Calculated properties

When the aqueous cleavage of the In-N bond of InCl2(H2O)-NHIn(OH)2(H2O) (a cluster model of InN) by F⁻ (3 further explicit waters, etchant at 1 mol/L, a path on which the metal first binds the new group) is calculated with ωB97M-V/C-PCM//B3LYP-D4 (remark: this method missed its lab check; the change with temperature is unreliable; the metal has fewer neighbors than in many solids, so may react far more easily than its film; the metal may hold too few waters; ωB97M-V's barriers on metals are below measured ones; forms with a further bridge, which can be much lower, were left out), the log10 of the per-bond transition state theory rate in s⁻¹ at 80 °C in 1 M etchant is 2.0.
We ran HSE06 hybrid DFT on the N-decorated V_O near the interface between the (001) face of monoclinic HfO2 and amorphous SiO2 (defect depth 0.8 Å from interface 2, host m-HfO2) (remark: one site in one model; this method missed its lab check) and found that its isotropic N-14 hyperfine coupling constant of the atom with the largest spin density, charge state +3 is 34.7 MHz.
When the elementary step CH3CHCH* + * → CH3CCH* + H* on Mo5Si3(110) with Si termination is calculated with rev-vdW-DF2 (remark: not checked against measurements), the ΔE_r (each adsorbed species calculated separately) is -0.42 eV.
When the etch step (*Ge)SiH3 + *Ge-H → *Ge + *Ge + SiH4(g) (SiH4 leaving, with a neighbour's H; once the site has reacted with 2 H2) on Si0.5Ge0.5(100)-(2×1), with one H on each dimer atom (at the Si that starts bonded to H at 1.48, H at 1.48, H at 1.49 and Ge at 2.39 Å, whose 2.39 Å bond breaks, 1.22 nm² cell) is calculated with r²SCAN+rVV10 (remark: one random arrangement of the alloy), the Si-H distance at the transition state (a bond that the reaction forms) is 1.53 Å, the germanium–hydrogen separation in the transition state for the bond that breaks is 1.93 Å and the silicon–germanium separation in the transition state for the bond that breaks is 3.21 Å.
When the band of the symmetric N-C stretch of CH2 bonded to C and N (mixed with the C-C stretch of CH3 bonded to C; rock of CH3 bonded to C; the higher in wavenumber of 2 such; one mode per cell) at the reacting site before the step O-H* + O-SiH2(NEt2)* → (O)2SiH2* + HNEt2 (earlier: SiH2(NEt2)2 binds at O-H and loses NEt2 as HNEt2) on a-InGaZnO4 (6.9 OH/nm²) (1.2 nm² surface cell) is calculated with rev-vdW-DF2 (remark: not checked against measurements; one small patch, and a learned potential made the glass), the IR intensity per cell from the dynamic dipole normal to the surface is 10 km/mol.
When a rhodium atom occupying a zirconium lattice site in m-ZrO2 (charge -2, spin 1/2, about C1 symmetry, nucleus: O with 3 Zr at 2.11 to 2.23 Å and 1 Rh at 2.19 Å, 2.19 Å from the atom with the most spin) is calculated with HSE06 hybrid DFT (remark: this charge is never the stable one), the integrated p spin density inside the atomic PAW sphere is 0.007 electrons.
We ran GGA-PBEsol on O diffusion along the coincidence interface of Ir(111) with TiN(001) (commensurate 16:11 interface supercell, rotated 4.3°, TiN strained 3.6%/0.3%) (remark: the same calculation in r2SCAN missed its lab check; an idealized interface) and found that its relative energy of substitutional O, referenced to the most stable O state there is 0.00 eV and its energy of the O interstitial relative to the lowest-energy O configuration there is 0.09 eV.
We ran r2SCAN meta-GGA on an In atom (bonded to 4 O at 2.01 to 2.15 Å) in a-InZnO (In:Zn = 1:1) (quenched structure 7, no defects) (remark: such values missed their lab check, which had only other elements; a learned potential made the glass) and found that its indium-115 quadrupolar coupling C_Q is 289 MHz and its η_Q is 0.30.
We ran HSE06 hybrid DFT on a vanadium atom occupying a titanium lattice site in tetragonal TiSrO3 in I4/mcm (charge -1, spin 1, about C1 symmetry, nucleus: Ti with 6 O at 1.84 to 2.04 Å, 3.85 Å from the atom with the most spin) (remark: some of the distortion may be the host's own) and found that its Voronoi spin population of the atom is 0.025 electrons and its integrated d spin density inside the atomic PAW sphere is 0.025 electrons.
When one NH3 molecule in vitreous GeO2 (single-cell bottleneck, center-to-nearest-atom distance 2.81 Å in the pristine glass, closest approach 2.24 Å between H and O) is calculated with transition-state theory on r²SCAN+rVV10 (remark: not checked against measurements; a learned potential made the glass; may hold only below about 10^-8 Pa; one of the path's saddles is unconfirmed, so the barrier may be too low; a lower path may be missing; uncertain by an order of magnitude or more; a real film may be far more permeable), the decimal logarithm of the permeability P (mol m⁻¹ s⁻¹ Pa⁻¹) of that simulation cell in the dilute-gas limit at 25 °C is -10.8.
We ran r²SCAN on HSE06 geometries on Be on Ga's site next to Mn on Ga's site in wurtzite GaN in P63mc (charge -1, spin 2, about Cs symmetry, nucleus: Mn with 4 N at 1.92 to 2.04 Å, part of the defect and with the most spin) (remark: not checked against measurements) and found that its C_Q(⁵⁵Mn) is 71.6 MHz.
When gaseous C2F5Br (name: bromopentafluoroethane) is calculated with binary-encounter-Bethe (BEB) theory on G0W0 levels//ωB97X-D3(BJ) (remark: not checked against measurements), the rate coefficient for ionization by electron impact (Maxwell–Boltzmann distribution, k_BT_e = 2 eV) is 9.5e-17 m³/s, the rate coefficient for ionization by electron impact (Maxwell–Boltzmann distribution, k_BT_e = 3 eV) is 1e-15 m³/s, the rate coefficient for ionization by electron impact (Maxwell–Boltzmann distribution, k_BT_e = 5 eV) is 8.9e-15 m³/s and the rate coefficient for ionization by electron impact (Maxwell–Boltzmann distribution, k_BT_e = 10 eV) is 5.9e-14 m³/s.
We ran r²SCAN ΔSCF on a hydroxyl's O at interstitial H (charge -1; with two electrons trapped on metals) in amorphous In-Ga-Zn oxide (In:Ga:Zn = 2:2:1) (remark: a learned potential made the glass; some sites may ionize in a larger cell; some sites aren't minima in HSE06; some sites include a lasting rearrangement of the glass; most sites are probably less stable than at charge +1) and found that its 1-sigma scatter of the oxygen 1s core-electron binding energy shift (ΔCEBE) across 33 sites is 0.49 eV.
We ran rev-vdW-DF2 on tmeda adsorbed on Si-terminated NiSi2(111) precovered with 15.6 Ni per nm² (1.15 nm² cell, tmeda: tetramethylethylenediamine) (remark: this method missed its lab check on clean surfaces) and found that its ΔE_ads (negative for stable adsorption) is -2.23 eV and its shift in adsorption energy vs. the clean surface (positive if weaker) is -0.71 eV.
When a surface N atom (bonded to 4 Si; 1.9 Å below the adsorbate-free surface's top heavy atom; one of 3 alike) beside intact adsorbed SiMe3(NMe2) on pristine β-Si3N4(10-10) (adsorbate coverage of 0.76 per nm²) is calculated with r²SCAN ΔSCF on r²SCAN+rVV10 geometries (remark: its lab check passed, but had no case like this; a bond of the surface opens), the BE(N 1s) relative to E_vac of the surface prior to adsorption (single-line experimental calibration) is 404.09 eV, the ΔBE(N 1s) vs. the substrate peak is 0.58 eV, the initial-state component of the N 1s binding energy shift with respect to the substrate line is 1.04 eV and the final-state contribution to the N 1s core-level shift relative to the substrate peak is -0.46 eV.
We ran HSE06 on r²SCAN geometries on an In atom (neighbours O at 2.02, 2.05, 2.06, 2.22 and 2.30 Å; nearest metal Zn at 2.84 Å; 3.43 Å from the defect) at an O vacancy (charge +2; the missing O was bonded to 2 In and 2 Zn; nearest metals In at 2.2 Å, Zn at 2.5 Å, Zn at 2.5 Å, Zn at 2.9 Å and Zn at 3.2 Å) in non-crystalline In–Ga–Zn oxide with [In]:[Ga]:[Zn] = 5:1:6 (remark: such values missed their lab check, which had only other elements; a learned potential made the glass; includes a lasting rearrangement of the glass) and found that its indium-115 quadrupolar coupling C_Q is 265 MHz and its η_Q is 0.41.